formula; symmetry; case; theory; remark; lattice thermal conductivity at room temperature with a boundary scattering length of 20 nm [W m-1 K-1]; lattice thermal conductivity at room temperature with a boundary scattering length of 100 nm [W m-1 K-1]; lattice thermal conductivity at room temperature with a boundary scattering length of 1000 nm [W m-1 K-1]
3C-silicon carbide; #216; Te substitutional on C (Te_C), defects of charge +2 at 1 × 10²⁰ cm⁻³, no scattering by free electrons or holes; HSE06 (partly with r2SCAN force constants) + T-matrix and Boltzmann transport; "the same calculation in r2SCAN missed its lab check on dopants that give free carriers; the defect's scattering is probably a little low; may not be converged in the phonon mesh"; 28.9; 60.4; 92.9